DFT results

Q: What does rVV10 give for InMg3Zn2 in #123?
A: The density of states within about 0.2 eV of the Fermi energy is 0.355 states/eV per atom.